Computed values

When the gas-phase reaction GeCl4(NH2Me) → GeCl4 + MeNH2 is calculated with ωB97M-V//PBE0-D3(BJ) in PySCF (remark: not checked against measurements), the bond dissociation enthalpy, ΔH_298 is 36.4 kJ/mol. When a surface O atom (bonded to H and Si, and to Mo of the adsorbate; donating an H bond to O; level with the adsorbate-free surface's top heavy atom) beside intact adsorbed MoOCl4 on a-SiO₂ functionalized with OH at 4.1 groups/nm² (coverage 0.69 per nm²) is calculated with HSE06 ΔSCF on r2SCAN+rVV10 geometries (remark: its lab check passed, but had no case like this; one small patch, and a learned potential made the glass; the surface is metastable, as it has a lower form), the binding energy Eb of the oxygen 1s level with respect to the vacuum level of the surface without adsorbates (calibrated to one measured line) is 538.36 eV and the XPS chemical shift of O 1s from the substrate component is 0.19 eV. When an O atom (of a hydroxyl; neighbours Ga at 1.85 Å (which has 4 O), In at 2.22 Å (5 O); H at 0.983 Å; 0.98 Å from the defect) at interstitial H (charge -1; as a hydroxyl; nearest metals Ga at 2.3 Å, In at 2.6 Å, Zn at 3.0 Å, Ga at 3.1 Å and In at 3.1 Å) in a-InGaZnO₄ (low density, 4.75 g/cc) is calculated with LAK ΔSCF on r2SCAN geometries (remark: a learned potential made the glass; metals trap two of the electrons, and in HSE06 such forms are almost never as stable as charge +1; without the cell's charged background, about 0.2 eV higher per unit of positive charge), the O 1s XPS binding energy shift vs. the mean over O atoms in the defect-free film is 1.11 eV. We ran DFT (r2SCAN) on an O atom (bonded to 1 In and 2 Zn; to 1 In, 1 Ga and 2 Zn without the defect; 3.82 Å from the defect) at an O vacancy holding one H (charge -1; as H on metal; the missing O was bonded to 1 In, 1 Ga and 2 Zn; nearest metals In at 1.9 Å, Ga at 1.9 Å, Zn at 2.4 Å, Zn at 2.4 Å and Zn at 3.4 Å) in amorphous In-Ga-Zn oxide (In:Ga:Zn = 2:1:3) (remark: not checked against measurements; a learned potential made the glass; it may ionize in a larger cell; metals trap two of the electrons, and in HSE06 such forms are almost never as stable as charge +1; without the cell's charged background, about 0.2 eV higher per unit of positive charge; with the core hole its sign may differ) and found that its initial-state O 1s core-level binding energy shift relative to the O average in the defect-free film is -0.96 eV and its initial-state chemical shift of the O 1s XPS binding energy from the same atom's defect-free value is -0.43 eV. We ran HSE06 on r2SCAN geometries on the γ-line for a rigid shift of 1/2[11̄0] on the (111) plane of CdTe (#216) (in the shuffle set, under 3% compressive strain along the plane's normal, counting the work against that constant stress) (remark: not checked against measurements) and found that its unstable SFE with both in-plane and out-of-plane relaxation is 391 mJ/m². When an O atom (neighbours In at 2.14 Å (which has 6 O), In at 2.15 Å (4 O), In at 2.22 Å (6 O); 2.65 Å from the defect) at interstitial H (charge -1; as H on metal; nearest metals Zn at 1.7 Å, In at 1.8 Å, Zn at 3.0 Å, In at 3.2 Å and In at 3.3 Å) in amorphous In-Zn oxide (In:Zn = 2:1) is calculated with DFT (r2SCAN) (remark: not checked against measurements; a learned potential made the glass; usually not the lowest form at this charge; without the cell's charged background, about 0.2 eV higher per unit of positive charge; with the core hole its sign may differ), the initial-state O 1s core-level binding energy shift relative to the O average in the defect-free film is 0.23 eV and the initial-state chemical shift of the O 1s XPS binding energy from the same atom's defect-free value is -0.31 eV. We ran optB88-vdW//r2SCAN+rVV10 on MoOCl4 adsorbed on hydroxylated m-ZrO₂(1̄11) with 4.5 bridging OH/nm² (1.33 nm² cell) (remark: not checked against measurements; includes a rearrangement of the surface) and found that its molecular ΔE_ads (negative for binding) is -2.21 eV. We ran RPBE on Ti₂AlN MAX phase (remark: not checked against measurements) and found that its specific Sharvin conductance, (0001) plane is 0.467 ×10¹⁵ S/m², its specific Sharvin conductance, (101̄0) plane is 0.493 ×10¹⁵ S/m², its specific Sharvin conductance, (112̄0) plane is 0.494 ×10¹⁵ S/m², its specific Sharvin conductance, (101̄1) plane is 0.507 ×10¹⁵ S/m² and its ⟨G/A⟩ in the ballistic limit, averaged over all plane normals is 0.518 ×10¹⁵ S/m². We ran r2SCAN+rVV10 on ZnEt2 adsorbed on bare Cu(111) (coverage 0.67 per nm², reacted: split into ZnC2H5 (on Cu) and C2H5 (on Cu), 1 Zn-C bond opened) (remark: this method missed its lab check; other products may be lower) and found that its reaction energy for chemisorption from the gas, with reaction at the surface (negative = exothermic) is -1.57 eV. When Si-C bond scission in SiF₃-CH₃ (low-k SiCOH cluster model) by aqueous F⁻ in the presence of NH₄⁺ (3 further explicit waters, etchant at 1 mol/L, its parts already together, associative path) is calculated with LC-ωPBE-D3(BJ)/SMD//B3LYP-D4 (remark: this method missed its lab check), the maximum Gibbs energy rise from the reactants or any minimum to a later transition state at 25 °C is 126.1 kJ/mol and the log10 of the per-bond transition state theory rate in s⁻¹ at 25 °C with 1 M preformed etchant complex is -9.3. We ran ωB97M-V//ωB97X-D3(BJ) on the gas-phase dissociation ZrCpF → ZrCp + F (remark: not checked against measurements; a ground state's spin is unsure) and found that its bond cleavage energy at 0 K is 6.93 eV. When the point defect Sb_Zn in zincite (ZnO) is calculated with DD-RSH-CAM + a hydrogenic model with r2SCAN's band mass (remark: the host's gap may be too wide), the (+/0) donor level above the valence band is 3.91 eV and the (+/0) donor level below the conduction band is 0.03 eV.